At the LAK on r2SCAN geometries level, a Zn atom (neighbours O at 1.94, 1.95 and 1.99 Å; H at 1.80 Å; nearest metal Zn at 2.92 Å; 1.8 Å from the defect) at an O vacancy holding one H (charge -1; as H on metal; the missing O was bonded to 2 In and 2 Zn; nearest metals Zn at 1.8 Å, In at 1.8 Å, Zn at 2.3 Å, In at 2.3 Å and Zn at 3.3 Å) in amorphous In-Zn oxide (In:Zn = 2:1) (remark: such values missed their lab check; a learned potential made the glass; the structure isn't a minimum in HSE06; it may ionize in a larger cell; metals trap two of the electrons, and in HSE06 such forms are almost never as stable as charge +1) shows a zinc-67 quadrupolar coupling C_Q of 31.7 MHz and a quadrupolar asymmetry of 0.51. According to HSE06 on r2SCAN geometries, a Zn atom (neighbours O at 1.92, 1.93 and 2.04 Å; H at 1.69 Å; nearest metal In at 2.76 Å; 1.69 Å from the defect) at an O vacancy holding one H (charge +1; as H on metal; the missing O was bonded to 1 In, 1 Ga and 1 Zn; nearest metals Zn at 1.9 Å, In at 2.2 Å, In at 3.0 Å, Zn at 3.1 Å and Zn at 3.1 Å) in amorphous In-Ga-Zn oxide (In:Ga:Zn = 2:1:3) (remark: such values missed their lab check; a learned potential made the glass; includes a lasting rearrangement of the glass) has a zinc-67 quadrupolar coupling C_Q of 16.0 MHz and a quadrupolar asymmetry of 0.71. At the r2SCAN level, a Zn atom (bonded to 4 O at 1.93 to 2.09 Å) in amorphous Ga-Zn oxide (Ga:Zn = 1:2) (defect-free, quenched sample 4) (remark: such values missed their lab check; a learned potential made the glass) shows a zinc-67 quadrupolar coupling C_Q of 37.1 MHz and a quadrupolar asymmetry of 0.35. According to r2SCAN, a Zn atom (bonded to 5 O; to 4 O without the defect; 2.48 Å from the defect) at interstitial H (charge +1; as a hydroxyl; nearest metals Zn at 2.5 Å, Zn at 2.6 Å, Zn at 2.6 Å, Zn at 2.7 Å and Zn at 2.7 Å) in non-crystalline Ga-Zn oxide of metal composition Ga:Zn = 1:5 (remark: such values missed their lab check; a learned potential made the glass; includes a lasting rearrangement of the glass; the sign means little, as η is near 1) has a zinc-67 quadrupolar coupling C_Q of -6.8 MHz and a quadrupolar asymmetry of 0.90. At the r2SCAN level, a Zn atom (bonded to 4 O; 3.33 Å from the defect) at an O vacancy (charge +2; the missing O was bonded to 1 Ga and 2 Zn; nearest metals Zn at 1.9 Å, Ga at 2.4 Å, Zn at 2.4 Å, Ga at 2.7 Å and Zn at 2.8 Å) in amorphous Ga-Zn oxide (Ga:Zn = 1:1) (remark: such values missed their lab check; a learned potential made the glass) shows a zinc-67 quadrupolar coupling C_Q of 17.7 MHz and a quadrupolar asymmetry of 0.85. According to HSE06 on r2SCAN geometries, a Zn atom (bonded to 4 O at 1.92 to 2.02 Å) (the lower in coupling of 2 such) in non-crystalline In-Zn oxide of metal composition In:Zn = 1:3 (defect-free quenched configuration #6) (remark: such values missed their lab check; a learned potential made the glass) has a zinc-67 quadrupolar coupling C_Q of 7.6 MHz. According to HSE06 on r2SCAN geometries, a Zn atom (bonded to 4 O; 3.53 Å from the defect) at interstitial H (charge -1; as H on metal; nearest metals Zn at 1.8 Å, In at 2.0 Å, Zn at 2.8 Å, Zn at 3.0 Å and In at 3.0 Å) in amorphous In-Zn oxide (In:Zn = 1:2) (remark: such values missed their lab check; a learned potential made the glass; usually not the lowest form at this charge) has a zinc-67 quadrupolar coupling C_Q of -15.2 MHz. At the r2SCAN level, a Zn atom (bonded to 4 O at 1.95 to 2.04 Å) in non-crystalline In-Zn oxide of metal composition In:Zn = 1:5 (defect-free quenched configuration #3) (remark: such values missed their lab check; a learned potential made the glass) shows a zinc-67 quadrupolar coupling C_Q of 16.0 MHz and a quadrupolar asymmetry of 0.18.